First-principles data

At the r2SCAN level, chalcopyrite CdSiAs2 shows an electronic permittivity by r2SCAN of 11.28. In experiments on CdSiAs2 (I-42d), the electronic permittivity is 11.6 (in the basal plane).
According to r2SCAN, KC2PO4N4H6 (space group #43) has an electronic permittivity by r2SCAN of 2.50.
At the r2SCAN level, CaB2O4(I) shows an electronic permittivity by r2SCAN of 2.73.
At the r2SCAN level, SbTe2F6 (space group #2) shows an electronic permittivity by r2SCAN of 3.53.
At the r2SCAN level, V2W3O14 (space group #1) shows an electronic permittivity by r2SCAN of 5.56.
At the r2SCAN level, SrLa2O3S (space group #160) shows an electronic permittivity by r2SCAN of 4.48.
According to r2SCAN, PbHg5Cd12Se6S12 (space group #8) has an electronic permittivity by r2SCAN of 6.63.
At the r2SCAN level, alpha-NaAlO2 shows an electronic permittivity by r2SCAN of 2.79.
At the r2SCAN level, BaSrCaMgSi2O8 (space group #156) shows an electronic permittivity by r2SCAN of 3.16.
According to r2SCAN, AlSiCN (space group #156) has an electronic permittivity by r2SCAN of 5.36.
At the r2SCAN level, Mg22Ti6O27 (space group #10) shows an electronic permittivity by r2SCAN of 4.26.
At the r2SCAN level, Si3As2H6 (space group I213) shows an electronic permittivity by r2SCAN of 2.82.
At the r2SCAN level, Na2ZnZrSe4 (space group Cm) shows an electronic permittivity by r2SCAN of 7.06.
At the r2SCAN level, Ta3O7I (space group Cmcm) shows an electronic permittivity by r2SCAN of 5.37.
At the r2SCAN level, TlSbF6 (space group R-3) shows an electronic permittivity by r2SCAN of 2.42.
At the r2SCAN level, K2Ca4Si8O21 (space group #2) shows an electronic permittivity by r2SCAN of 2.54.
At the r2SCAN level, BaYHO2 (space group #154) shows an electronic permittivity by r2SCAN of 4.01.
According to r2SCAN, Bi2Cd3OF10 (space group #166) has an electronic permittivity by r2SCAN of 3.16.
According to r2SCAN, AgBe2AlO4 (space group #166) has an electronic permittivity by r2SCAN of 4.45.
At the r2SCAN level, α-LiSiON shows an electronic permittivity by r2SCAN of 3.19.
According to r2SCAN, wurtzite-derived Mg2SbN3 has an electronic permittivity by r2SCAN of 4.97.
At the r2SCAN level, Ca2PbZrO6 (space group #146) shows an electronic permittivity by r2SCAN of 4.27.
According to r2SCAN, CaMgTe2 (space group #166) has an electronic permittivity by r2SCAN of 6.60.
According to r2SCAN, V2W2O11 (space group R-3m) has an electronic permittivity by r2SCAN of 5.74.